Crystal & Symmetry & System & Functional & Remark & Isotropic hyperfine coupling constant of ¹⁷⁷Hf [MHz] & ¹⁷⁷Hf anisotropic hyperfine parameter b (A∥ = a + 2b) [MHz] \\
\hline
monoclinic hafnium oxide & P2$_1$/c & Hf$_\text{i}$, charge +1, spin 1/2, about C1 symmetry, nucleus: Hf with 7 O at 2.11 to 2.26 Å and 1 Hf at 2.72 Å, 2.72 Å from the atom with the most spin & PBEsol on HSE06 geometries & hardly checked against measurements for such a metal; the orbital term is left out, and may be large; the isotropic part lacks core polarization & 65.8 & 11.2 \\